Relaxed structures from a DFT study of these cases:
- WOCl4 adsorbed on a full inhibitor layer of (dimethylamino)trimethylsilane (bound by SiMe3(NMe2) + H* → SiC3H9* + C2H7N; 2.7 per nm²) on amorphous Al2O3 with 7.2 OH per nm²
- the reaction O-H* + WOCl4 → O-WOCl3* + HCl at a full inhibitor layer of (dimethylamino)trimethylsilane (bound by SiMe3(NMe2) + H* → SiC3H9* + C2H7N; 2.7 per nm²) on amorphous Al2O3 with 7.2 OH per nm²
- the reaction O-[C3H9Si]* + WOCl4 → O-WCl4(O[C3H9Si])* at a full inhibitor layer of (dimethylamino)trimethylsilane (bound by SiMe3(NMe2) + H* → SiC3H9* + C2H7N; 2.7 per nm²) on amorphous Al2O3 with 7.2 OH per nm²
- WOCl4 adsorbed on a full inhibitor layer of (dimethylamino)trimethylsilane (bound by SiMe3(NMe2) + H* → SiC3H9* + C2H7N; 2.7 per nm²), less one molecule per cell, on amorphous Al2O3 with 7.2 OH per nm²
- the reaction O-H* + WOCl4 → O-WOCl3* + HCl at a full inhibitor layer of (dimethylamino)trimethylsilane (bound by SiMe3(NMe2) + H* → SiC3H9* + C2H7N; 2.7 per nm²), less one molecule per cell, on amorphous Al2O3 with 7.2 OH per nm²
- the reaction O-[C3H9Si]* + WOCl4 → O-WOCl3* + [C3H9Si]Cl at a full inhibitor layer of (dimethylamino)trimethylsilane (bound by SiMe3(NMe2) + H* → SiC3H9* + C2H7N; 2.7 per nm²), less one molecule per cell, on amorphous Al2O3 with 7.2 OH per nm²

They can include metastable forms and reference structures, such as a clean host or a free molecule. Learned potentials proposed many of the starting structures, and made any amorphous part.

A slab (Al36C6Cl4H30O62Si2W), relaxed in r2SCAN+rVV10 with the first 52 atoms held:
141
Lattice="10.3634 0 0 -0.0736 10.699 0 0 0 30" pbc="T T F"
H 0.559 4.656 6
H 9.607 0.713 6.199
H 5.632 10.403 6.731
O 0.467 5.129 6.829
O 9.748 10.666 6.761
H 9.216 6.821 7.071
O 5.081 10.394 7.52
H 5.85 3.325 7.611
H 1.074 0.032 7.696
O 8.667 6.339 7.703
O 9.895 2.857 7.856
O 7.309 9.059 7.923
O 7.394 1.112 8.008
O 5.21 2.731 8.013
O 2.407 3.369 8.13
Al 9.449 4.684 8.081
Al 1.776 5.05 8.104
O 2.843 6.349 8.106
Al 8.641 10.293 8.097
O 1.708 0.529 8.281
Al 1.059 2.227 8.485
Al 5.694 1.061 8.626
O 7.882 4.029 8.639
O 9.609 8.793 8.656
Al 8.473 2.212 8.85
Al 5.698 9.097 8.78
Al 8.071 7.672 8.858
O 3.776 9.044 9.201
Al 3.864 3.176 9.336
O 0.419 4.942 9.326
O 9.387 0.712 9.424
Al 3.141 7.388 9.432
O 4.031 1.361 9.509
O 6.329 7.542 9.528
Al 2.936 10.63 9.5
O 5.972 10.427 9.972
Al 6.879 4.149 10.114
O 0.801 2.328 10.245
O 5.134 4.168 10.174
Al 10.305 8.272 10.16
O 1.593 7.613 10.329
O 9.011 7.104 10.36
O 7.605 2.534 10.503
O 2.728 4.054 10.619
Al 0.226 0.58 10.739
O 4.096 6.629 10.674
Al 0.954 4.024 10.781
O 1.936 10.629 10.955
O 7.274 5.504 11.122
Al 5.875 6.843 11.183
O 9.971 9.604 11.252
Al 4.009 4.947 11.604
Al 5.877 10.12 11.647
Al 8.89 5.927 11.704
O 10.075 4.563 11.957
Al 8.003 1.816 12.092
Al 1.997 7.276 12.083
O 9.729 1.314 12.199
O 6.376 8.453 12.192
O 4.379 10.515 12.547
O 6.871 0.555 12.571
O 2.478 5.648 12.564
O 5.231 5.968 12.613
O 0.298 7.453 12.68
Al 2.536 10.398 12.688
O 4.489 3.593 12.812
Al 10.1 9.147 12.896
O 2.753 8.533 13.083
O 7.589 3.11 13.173
O 2.303 1.432 13.303
O 8.644 5.948 13.508
O 0.883 10.244 13.54
Al 0.368 1.243 13.716
Al 3.502 2.546 13.802
Al 6.008 3.326 13.818
Al 9.728 4.38 13.835
Al 7.088 8.52 13.872
O 8.84 8.626 13.969
Al 5.352 0.215 14.072
O 0.242 2.914 14.348
Al 2.273 5.382 14.298
Al 5.156 6.141 14.318
O 5.04 1.891 14.508
O 0.582 5.571 14.549
Al 9.963 7.077 14.47
H 1.607 3.338 14.831
O 2.58 3.708 14.8
O 3.504 6.562 14.849
O 6.516 7.138 14.763
O 6.636 10.002 14.777
O 9.413 0.879 14.93
O 6.04 4.716 14.925
Al 2.871 8.315 14.933
O 3.856 9.926 15.024
Al 7.652 5.637 15.096
O 8.655 4.174 15.326
O 1.015 8.11 15.251
Al 8.037 10.677 15.695
Al 9.237 2.539 15.779
H 0.664 8.798 15.836
O 8.859 6.766 15.937
H 3.876 10.206 15.959
O 7.614 1.617 16.314
H 8.563 7.594 16.365
O 3.1 8.212 16.832
O 8.577 9.49 16.817
O 5.698 8.588 17.046
H 7.064 1.833 17.069
H 0.692 5.655 17.059
O 10.173 2.627 17.209
H 2.148 4.658 17.315
H 2.339 7.796 17.267
H 1.289 9.671 17.511
H 0.661 0.604 17.581
C 1.244 5.056 17.788
C 0.629 10.331 18.078
Cl 4.804 6.019 18.165
H 8.4 4.926 18.344
W 4.575 8.321 18.291
Si 9.274 9.657 18.314
Cl 4.108 10.658 18.297
Si 0.167 3.659 18.421
H 9.97 7.297 18.523
H 1.562 5.7 18.611
H 8.625 1.21 18.974
H 1.128 10.473 19.039
C 8.943 4.369 19.114
H 8.326 7.51 19.119
C 9.316 7.967 19.085
H 7.301 0.057 19.239
C 8.38 0.202 19.317
H 2.007 2.291 19.365
H 8.285 3.582 19.491
Cl 2.607 7.994 19.665
C 1.102 2.759 19.759
H 9.134 5.06 19.938
H 9.702 8.01 20.106
Cl 5.858 8.496 20.142
H 0.498 1.974 20.221
H 8.64 0.145 20.377
H 1.405 3.454 20.547

A slab (Al36C6Cl4H30O62Si2W), relaxed in r2SCAN+rVV10 with the first 52 atoms held:
141
Lattice="10.3634 0 0 -0.0736 10.699 0 0 0 30" pbc="T T F"
H 0.559 4.656 6
H 9.607 0.713 6.199
H 5.632 10.403 6.731
O 0.467 5.129 6.829
O 9.748 10.666 6.761
H 9.216 6.821 7.071
O 5.081 10.394 7.52
H 5.85 3.325 7.611
H 1.074 0.032 7.696
O 8.667 6.339 7.703
O 9.895 2.857 7.856
O 7.309 9.059 7.923
O 7.394 1.112 8.008
O 5.21 2.731 8.013
O 2.407 3.369 8.13
Al 9.449 4.684 8.081
Al 1.776 5.05 8.104
O 2.843 6.349 8.106
Al 8.641 10.293 8.097
O 1.708 0.529 8.281
Al 1.059 2.227 8.485
Al 5.694 1.061 8.626
O 7.882 4.029 8.639
O 9.609 8.793 8.656
Al 8.473 2.212 8.85
Al 5.698 9.097 8.78
Al 8.071 7.672 8.858
O 3.776 9.044 9.201
Al 3.864 3.176 9.336
O 0.419 4.942 9.326
O 9.387 0.712 9.424
Al 3.141 7.388 9.432
O 4.031 1.361 9.509
O 6.329 7.542 9.528
Al 2.936 10.63 9.5
O 5.972 10.427 9.972
Al 6.879 4.149 10.114
O 0.801 2.328 10.245
O 5.134 4.168 10.174
Al 10.305 8.272 10.16
O 1.593 7.613 10.329
O 9.011 7.104 10.36
O 7.605 2.534 10.503
O 2.728 4.054 10.619
Al 0.226 0.58 10.739
O 4.096 6.629 10.674
Al 0.954 4.024 10.781
O 1.936 10.629 10.955
O 7.274 5.504 11.122
Al 5.875 6.843 11.183
O 9.971 9.604 11.252
Al 4.009 4.947 11.604
Al 5.877 10.121 11.646
Al 8.891 5.927 11.705
O 10.076 4.563 11.957
Al 8.004 1.817 12.093
Al 1.997 7.276 12.083
O 9.729 1.314 12.199
O 6.375 8.453 12.193
O 4.379 10.516 12.545
O 6.866 0.559 12.573
O 2.479 5.647 12.563
O 5.232 5.968 12.612
O 0.298 7.452 12.679
Al 2.536 10.398 12.686
O 4.49 3.593 12.813
Al 10.101 9.146 12.895
O 2.755 8.533 13.08
O 7.591 3.112 13.173
O 2.302 1.433 13.303
O 8.644 5.947 13.508
O 0.884 10.243 13.54
Al 0.369 1.242 13.716
Al 3.504 2.544 13.801
Al 6.009 3.327 13.819
Al 9.726 4.378 13.835
Al 7.089 8.518 13.873
O 8.841 8.625 13.968
Al 5.358 0.217 14.067
O 0.235 2.912 14.349
Al 2.272 5.383 14.296
Al 5.156 6.14 14.317
O 5.042 1.892 14.508
Al 9.963 7.076 14.471
O 0.582 5.57 14.551
H 1.621 3.341 14.849
O 2.586 3.709 14.803
O 3.504 6.562 14.846
O 6.515 7.138 14.762
O 6.637 10 14.776
O 9.416 0.873 14.932
O 6.039 4.716 14.926
Al 2.874 8.316 14.931
O 3.861 9.925 15.021
Al 7.651 5.638 15.099
O 8.654 4.176 15.329
O 1.017 8.109 15.25
Al 8.038 10.674 15.695
Al 9.236 2.537 15.774
H 0.664 8.808 15.821
O 8.859 6.768 15.937
H 3.888 10.202 15.957
O 7.612 1.616 16.308
H 8.565 7.598 16.364
O 3.107 8.214 16.829
O 8.575 9.483 16.815
O 5.709 8.58 17.049
H 7.056 1.833 17.058
H 0.683 5.648 17.073
O 10.17 2.624 17.207
H 2.346 7.8 17.266
H 2.133 4.652 17.355
H 1.278 9.662 17.492
H 0.654 0.597 17.572
C 1.223 5.052 17.813
C 0.626 10.323 18.068
Cl 4.805 6.018 18.165
H 8.365 4.913 18.303
W 4.58 8.322 18.29
Si 9.272 9.649 18.312
Cl 4.11 10.66 18.296
Si 0.135 3.655 18.428
H 9.969 7.288 18.529
H 1.529 5.7 18.638
H 8.622 1.203 18.975
H 1.138 10.463 19.022
C 8.894 4.361 19.086
H 8.322 7.503 19.117
C 9.312 7.961 19.086
H 7.298 0.048 19.23
C 8.376 0.194 19.314
H 1.974 2.316 19.418
H 8.23 3.573 19.452
Cl 2.604 8.008 19.657
C 1.04 2.751 19.785
H 9.062 5.056 19.912
H 9.694 8.007 20.108
H 0.439 1.942 20.204
Cl 5.848 8.498 20.152
H 8.631 0.135 20.376
H 1.291 3.435 20.6

A slab (Al36C6H30O61Si2), relaxed in r2SCAN+rVV10 with the first 52 atoms held:
135
Lattice="10.3634 0 0 -0.0736 10.699 0 0 0 27.5" pbc="T T F"
H 0.559 4.656 6
H 9.607 0.713 6.199
H 5.632 10.403 6.731
O 0.467 5.129 6.829
O 9.748 10.666 6.761
H 9.216 6.821 7.071
O 5.081 10.394 7.52
H 5.85 3.325 7.611
H 1.074 0.032 7.696
O 8.667 6.339 7.703
O 9.895 2.857 7.856
O 7.309 9.059 7.923
O 7.394 1.112 8.008
O 5.21 2.731 8.013
O 2.407 3.369 8.13
Al 9.449 4.684 8.081
Al 1.776 5.05 8.104
O 2.843 6.349 8.106
Al 8.641 10.293 8.097
O 1.708 0.529 8.281
Al 1.059 2.227 8.485
Al 5.694 1.061 8.626
O 7.882 4.029 8.639
O 9.609 8.793 8.656
Al 8.473 2.212 8.85
Al 5.698 9.097 8.78
Al 8.071 7.672 8.858
O 3.776 9.044 9.201
Al 3.864 3.176 9.336
O 0.419 4.942 9.326
O 9.387 0.712 9.424
Al 3.141 7.388 9.432
O 4.031 1.361 9.509
O 6.329 7.542 9.528
Al 2.936 10.63 9.5
O 5.972 10.427 9.972
Al 6.879 4.149 10.114
O 0.801 2.328 10.245
O 5.134 4.168 10.174
Al 10.305 8.272 10.16
O 1.593 7.613 10.329
O 9.011 7.104 10.36
O 7.605 2.534 10.503
O 2.728 4.054 10.619
Al 0.226 0.58 10.739
O 4.096 6.629 10.674
Al 0.954 4.024 10.781
O 1.936 10.629 10.955
O 7.274 5.504 11.122
Al 5.875 6.843 11.183
O 9.971 9.604 11.252
Al 4.009 4.947 11.604
Al 5.878 10.122 11.641
Al 8.893 5.927 11.702
O 10.064 4.55 11.953
Al 8.006 1.817 12.091
Al 1.993 7.276 12.081
O 9.728 1.312 12.204
O 6.369 8.455 12.197
O 4.379 10.544 12.5
O 6.87 0.558 12.579
O 2.479 5.65 12.568
O 5.236 5.975 12.621
O 0.28 7.434 12.667
Al 2.546 10.395 12.687
O 4.495 3.598 12.802
Al 10.098 9.137 12.902
O 2.746 8.529 13.073
O 7.608 3.121 13.177
O 2.299 1.437 13.298
O 8.623 5.927 13.508
O 0.888 10.236 13.527
Al 0.374 1.221 13.717
Al 3.507 2.546 13.788
Al 6.013 3.341 13.807
Al 9.698 4.34 13.824
Al 7.071 8.522 13.878
Al 5.356 0.234 14.04
O 8.822 8.612 13.962
Al 2.259 5.394 14.302
Al 5.142 6.158 14.324
O 0.22 2.885 14.362
Al 9.957 7.044 14.448
O 5.058 1.913 14.496
O 0.556 5.521 14.534
H 1.621 3.335 14.833
O 2.581 3.709 14.792
O 6.502 7.154 14.806
O 6.623 10.004 14.791
O 6.036 4.726 14.928
O 3.497 6.553 14.879
Al 2.85 8.343 14.947
O 3.89 9.997 14.909
O 9.427 0.836 14.951
Al 7.652 5.623 15.091
O 0.986 8.043 15.188
O 8.65 4.154 15.354
Al 8.036 10.661 15.701
Al 9.268 2.514 15.782
O 8.859 6.75 15.94
H 3.908 10.075 15.88
H 0.813 8.382 16.076
O 7.643 1.609 16.331
H 8.537 7.604 16.29
O 3.058 8.602 16.692
O 8.406 9.44 16.858
H 0.974 5.505 17.034
H 7.097 1.86 17.077
O 10.218 2.562 17.219
H 2.913 7.882 17.306
H 2.382 4.482 17.393
C 1.464 4.907 17.808
H 8.665 5.013 18.295
H 0.059 7.632 18.28
Si 0.29 3.572 18.412
Si 8.563 9.241 18.483
H 0.684 9.284 18.46
H 1.743 5.572 18.63
H 7.434 7.031 18.565
H 6.274 8.347 18.773
C 10.28 8.583 18.803
H 8.998 0.951 18.907
C 7.279 8.005 19.036
C 9.134 4.43 19.093
C 8.366 0.175 19.345
H 7.322 0.494 19.266
H 2.003 2.054 19.351
H 8.399 3.713 19.47
C 1.146 2.596 19.757
H 9.372 5.12 19.906
H 0.092 8.394 19.865
H 7.308 7.847 20.117
H 0.477 1.861 20.211
H 8.6 0.107 20.411
H 1.511 3.249 20.553

A slab (Al36C6Cl4H30O62Si2W), relaxed in r2SCAN+rVV10 with the first 52 atoms held:
141
Lattice="10.3634 0 0 -0.0736 10.699 0 0 0 30" pbc="T T F"
H 0.559 4.656 6
H 9.607 0.713 6.199
H 5.632 10.403 6.731
O 0.467 5.129 6.829
O 9.748 10.666 6.761
H 9.216 6.821 7.071
O 5.081 10.394 7.52
H 5.85 3.325 7.611
H 1.074 0.032 7.696
O 8.667 6.339 7.703
O 9.895 2.857 7.856
O 7.309 9.059 7.923
O 7.394 1.112 8.008
O 5.21 2.731 8.013
O 2.407 3.369 8.13
Al 9.449 4.684 8.081
Al 1.776 5.05 8.104
O 2.843 6.349 8.106
Al 8.641 10.293 8.097
O 1.708 0.529 8.281
Al 1.059 2.227 8.485
Al 5.694 1.061 8.626
O 7.882 4.029 8.639
O 9.609 8.793 8.656
Al 8.473 2.212 8.85
Al 5.698 9.097 8.78
Al 8.071 7.672 8.858
O 3.776 9.044 9.201
Al 3.864 3.176 9.336
O 0.419 4.942 9.326
O 9.387 0.712 9.424
Al 3.141 7.388 9.432
O 4.031 1.361 9.509
O 6.329 7.542 9.528
Al 2.936 10.63 9.5
O 5.972 10.427 9.972
Al 6.879 4.149 10.114
O 0.801 2.328 10.245
O 5.134 4.168 10.174
Al 10.305 8.272 10.16
O 1.593 7.613 10.329
O 9.011 7.104 10.36
O 7.605 2.534 10.503
O 2.728 4.054 10.619
Al 0.226 0.58 10.739
O 4.096 6.629 10.674
Al 0.954 4.024 10.781
O 1.936 10.629 10.955
O 7.274 5.504 11.122
Al 5.875 6.843 11.183
O 9.971 9.604 11.252
Al 4.009 4.947 11.604
Al 5.889 10.111 11.636
Al 8.89 5.923 11.706
O 10.077 4.561 11.962
Al 8.002 1.817 12.096
Al 1.994 7.272 12.074
O 9.724 1.314 12.198
O 6.378 8.448 12.195
O 4.39 10.54 12.48
O 6.871 0.547 12.589
O 2.485 5.654 12.58
O 5.236 5.979 12.62
O 0.3 7.457 12.692
Al 2.557 10.415 12.695
O 4.485 3.612 12.814
Al 10.101 9.157 12.902
O 2.757 8.531 13.044
O 7.585 3.115 13.173
O 2.293 1.46 13.286
O 8.636 5.939 13.512
O 0.897 10.248 13.536
Al 0.364 1.235 13.717
Al 3.495 2.562 13.798
Al 6.004 3.344 13.817
Al 9.724 4.363 13.847
Al 7.08 8.518 13.878
Al 5.375 0.247 14.01
O 8.831 8.626 13.964
Al 2.27 5.409 14.318
Al 5.152 6.158 14.322
O 0.224 2.895 14.371
O 5.043 1.909 14.489
Al 9.967 7.072 14.46
O 0.57 5.551 14.555
O 2.587 3.728 14.818
O 6.507 7.153 14.803
O 6.593 9.981 14.797
O 9.385 0.847 14.91
H 1.629 3.353 14.871
O 6.036 4.73 14.934
O 3.508 6.595 14.876
Al 2.854 8.363 14.88
O 3.765 10.039 14.852
Al 7.658 5.633 15.101
O 1.035 8.081 15.231
O 8.65 4.16 15.349
H 3.674 10.448 15.74
Al 8.025 10.647 15.702
Al 9.223 2.501 15.774
O 8.868 6.77 15.932
H 0.813 8.39 16.12
O 7.588 1.59 16.298
H 8.558 7.61 16.328
O 3.155 8.464 16.725
O 8.534 9.444 16.827
H 7.019 1.814 17.037
O 10.143 2.478 17.222
H 0.477 5.505 17.153
H 2.003 4.682 17.542
Cl 3.946 0.43 17.73
O 5.773 8.764 17.667
C 1.024 4.972 17.935
H 0.816 10.43 17.939
H 0.941 8.659 18.194
W 4.163 8.774 18.16
H 8.19 4.573 18.414
Si 8.958 9.403 18.426
Si 0.051 3.472 18.487
C 0.455 9.584 18.531
H 9.061 6.945 18.648
H 1.192 5.658 18.769
H 8.525 1.059 18.909
Cl 4.021 6.625 18.934
H 7.448 7.525 19.085
C 8.515 7.748 19.148
C 8.774 4.057 19.183
H 7.112 0.044 19.266
C 8.201 0.106 19.33
H 1.944 2.166 19.412
H 8.172 3.229 19.565
H 0.774 9.74 19.565
C 0.998 2.549 19.801
H 8.913 4.764 20.005
H 0.426 1.696 20.177
H 8.803 7.719 20.202
H 8.47 0.106 20.39
Cl 3.894 9.457 20.374
H 1.224 3.198 20.651
H 2.267 7.819 21.154
Cl 1.232 7.115 21.457

A slab (Al36C6Cl3H29O62Si2W), relaxed in r2SCAN+rVV10 with the first 52 atoms held:
139
Lattice="10.3634 0 0 -0.0736 10.699 0 0 0 30" pbc="T T F"
H 0.559 4.656 6
H 9.607 0.713 6.199
H 5.632 10.403 6.731
O 0.467 5.129 6.829
O 9.748 10.666 6.761
H 9.216 6.821 7.071
O 5.081 10.394 7.52
H 5.85 3.325 7.611
H 1.074 0.032 7.696
O 8.667 6.339 7.703
O 9.895 2.857 7.856
O 7.309 9.059 7.923
O 7.394 1.112 8.008
O 5.21 2.731 8.013
O 2.407 3.369 8.13
Al 9.449 4.684 8.081
Al 1.776 5.05 8.104
O 2.843 6.349 8.106
Al 8.641 10.293 8.097
O 1.708 0.529 8.281
Al 1.059 2.227 8.485
Al 5.694 1.061 8.626
O 7.882 4.029 8.639
O 9.609 8.793 8.656
Al 8.473 2.212 8.85
Al 5.698 9.097 8.78
Al 8.071 7.672 8.858
O 3.776 9.044 9.201
Al 3.864 3.176 9.336
O 0.419 4.942 9.326
O 9.387 0.712 9.424
Al 3.141 7.388 9.432
O 4.031 1.361 9.509
O 6.329 7.542 9.528
Al 2.936 10.63 9.5
O 5.972 10.427 9.972
Al 6.879 4.149 10.114
O 0.801 2.328 10.245
O 5.134 4.168 10.174
Al 10.305 8.272 10.16
O 1.593 7.613 10.329
O 9.011 7.104 10.36
O 7.605 2.534 10.503
O 2.728 4.054 10.619
Al 0.226 0.58 10.739
O 4.096 6.629 10.674
Al 0.954 4.024 10.781
O 1.936 10.629 10.955
O 7.274 5.504 11.122
Al 5.875 6.843 11.183
O 9.971 9.604 11.252
Al 4.009 4.947 11.604
Al 5.894 10.11 11.632
Al 8.89 5.922 11.705
O 10.076 4.559 11.962
Al 8.003 1.819 12.096
Al 1.991 7.269 12.072
O 9.725 1.313 12.202
O 6.38 8.447 12.193
O 4.393 10.545 12.461
O 6.874 0.548 12.586
O 2.484 5.653 12.583
O 5.234 5.982 12.623
O 0.295 7.453 12.689
Al 2.563 10.414 12.701
O 4.483 3.614 12.814
Al 10.101 9.156 12.903
O 2.753 8.527 13.038
O 7.586 3.118 13.174
O 2.289 1.464 13.283
O 8.632 5.935 13.511
O 0.898 10.245 13.538
Al 0.363 1.231 13.722
Al 3.491 2.566 13.799
Al 6.002 3.348 13.815
Al 9.718 4.356 13.846
Al 7.076 8.52 13.876
Al 5.367 0.251 13.997
O 8.827 8.625 13.961
Al 2.267 5.416 14.321
Al 5.147 6.165 14.325
O 0.218 2.89 14.378
O 5.042 1.911 14.484
Al 9.963 7.066 14.453
O 0.565 5.545 14.555
O 2.588 3.733 14.823
O 6.505 7.157 14.807
O 6.581 9.985 14.788
O 3.734 10.063 14.804
O 9.385 0.838 14.923
H 1.634 3.357 14.885
O 6.031 4.734 14.933
O 3.503 6.606 14.884
Al 2.841 8.375 14.877
Al 7.655 5.631 15.098
O 1.026 8.073 15.222
O 8.645 4.158 15.352
H 3.552 10.528 15.653
Al 8.008 10.649 15.704
Al 9.229 2.5 15.78
O 8.867 6.769 15.93
H 0.824 8.346 16.127
O 7.594 1.593 16.311
H 8.547 7.617 16.303
O 3.105 8.543 16.718
O 8.472 9.422 16.824
H 7.031 1.825 17.052
O 10.155 2.497 17.228
H 0.433 5.552 17.22
Cl 3.372 0.638 17.519
H 1.973 4.742 17.578
O 5.568 9.286 17.792
C 0.991 5.006 17.984
H 0.799 10.061 18.036
H 0.719 8.276 18.222
W 3.941 9.104 18.195
H 8.139 4.491 18.441
Si 8.832 9.309 18.432
Si 0.044 3.474 18.505
H 8.631 6.859 18.634
C 0.336 9.237 18.587
H 1.159 5.675 18.833
H 8.704 1.007 18.916
H 7.071 7.62 18.972
Cl 3.963 7.013 19.127
C 8.149 7.715 19.111
C 8.752 4.011 19.21
C 8.26 0.103 19.337
H 7.172 0.178 19.263
H 2.004 2.291 19.462
H 8.189 3.162 19.607
H 0.648 9.323 19.632
C 1.007 2.561 19.817
H 8.87 4.731 20.023
H 0.503 1.638 20.112
H 8.352 7.643 20.183
Cl 3.587 9.961 20.313
H 8.516 0.068 20.398
H 1.126 3.174 20.715

A slab (Al36C6Cl4H30O62Si2W), relaxed in r2SCAN+rVV10 with the first 52 atoms held:
141
Lattice="10.3634 0 0 -0.0736 10.699 0 0 0 30" pbc="T T F"
H 0.559 4.656 6
H 9.607 0.713 6.199
H 5.632 10.403 6.731
O 0.467 5.129 6.829
O 9.748 10.666 6.761
H 9.216 6.821 7.071
O 5.081 10.394 7.52
H 5.85 3.325 7.611
H 1.074 0.032 7.696
O 8.667 6.339 7.703
O 9.895 2.857 7.856
O 7.309 9.059 7.923
O 7.394 1.112 8.008
O 5.21 2.731 8.013
O 2.407 3.369 8.13
Al 9.449 4.684 8.081
Al 1.776 5.05 8.104
O 2.843 6.349 8.106
Al 8.641 10.293 8.097
O 1.708 0.529 8.281
Al 1.059 2.227 8.485
Al 5.694 1.061 8.626
O 7.882 4.029 8.639
O 9.609 8.793 8.656
Al 8.473 2.212 8.85
Al 5.698 9.097 8.78
Al 8.071 7.672 8.858
O 3.776 9.044 9.201
Al 3.864 3.176 9.336
O 0.419 4.942 9.326
O 9.387 0.712 9.424
Al 3.141 7.388 9.432
O 4.031 1.361 9.509
O 6.329 7.542 9.528
Al 2.936 10.63 9.5
O 5.972 10.427 9.972
Al 6.879 4.149 10.114
O 0.801 2.328 10.245
O 5.134 4.168 10.174
Al 10.305 8.272 10.16
O 1.593 7.613 10.329
O 9.011 7.104 10.36
O 7.605 2.534 10.503
O 2.728 4.054 10.619
Al 0.226 0.58 10.739
O 4.096 6.629 10.674
Al 0.954 4.024 10.781
O 1.936 10.629 10.955
O 7.274 5.504 11.122
Al 5.875 6.843 11.183
O 9.971 9.604 11.252
Al 4.009 4.947 11.604
Al 5.9 10.106 11.63
Al 8.891 5.923 11.706
O 10.074 4.557 11.961
Al 8.014 1.814 12.09
Al 1.992 7.267 12.072
O 9.732 1.307 12.207
O 6.385 8.446 12.195
O 4.396 10.541 12.454
O 6.876 0.551 12.58
O 2.487 5.653 12.587
O 5.225 5.99 12.625
O 0.292 7.451 12.687
Al 2.566 10.409 12.701
O 4.491 3.602 12.795
Al 10.1 9.155 12.902
O 2.749 8.525 13.041
O 7.611 3.114 13.17
O 2.296 1.457 13.294
O 8.631 5.934 13.513
O 0.898 10.24 13.542
Al 0.366 1.225 13.732
Al 3.498 2.568 13.793
Al 6.015 3.339 13.785
Al 9.711 4.349 13.843
Al 7.077 8.518 13.88
Al 5.37 0.252 13.985
O 8.828 8.624 13.965
Al 2.266 5.424 14.327
Al 5.149 6.165 14.332
O 0.22 2.886 14.382
Al 9.959 7.06 14.447
O 5.049 1.91 14.477
O 0.562 5.54 14.551
O 2.592 3.737 14.812
O 6.506 7.158 14.814
O 6.58 9.99 14.784
O 3.742 10.052 14.794
O 9.391 0.835 14.943
H 1.638 3.359 14.872
O 6.052 4.726 14.88
O 3.502 6.619 14.894
Al 2.837 8.376 14.886
Al 7.654 5.628 15.107
O 1.025 8.062 15.224
O 8.651 4.16 15.359
H 3.506 10.56 15.6
Al 7.994 10.663 15.71
Al 9.239 2.506 15.791
O 8.869 6.771 15.935
H 0.832 8.29 16.143
O 7.595 1.61 16.316
H 8.536 7.616 16.3
O 3.055 8.617 16.759
O 8.397 9.433 16.849
H 7.033 1.855 17.054
O 10.164 2.517 17.24
H 0.478 5.587 17.158
Cl 3.021 0.786 17.32
H 2.011 4.734 17.456
Cl 5.219 4.986 17.697
C 1.055 5.031 17.901
O 5.323 9.576 17.994
H 0.727 9.905 18.072
H 0.544 8.116 18.178
W 3.666 9.404 18.247
H 8.193 4.56 18.44
Si 0.092 3.532 18.481
H 4.687 5.82 18.533
Si 8.74 9.31 18.456
H 8.241 6.894 18.649
C 0.235 9.079 18.598
H 1.277 5.699 18.738
H 8.822 1.026 18.893
H 6.815 7.859 19.043
C 8.828 4.108 19.207
C 7.899 7.802 19.15
C 8.32 0.168 19.346
H 7.24 0.33 19.309
H 2.094 2.455 19.486
Cl 3.546 7.451 19.493
H 0.563 9.093 19.64
H 8.27 3.281 19.652
C 1.073 2.666 19.81
H 8.976 4.858 19.989
H 0.617 1.716 20.098
H 8.124 7.687 20.214
Cl 3.228 10.485 20.253
H 8.61 0.129 20.399
H 1.134 3.288 20.708
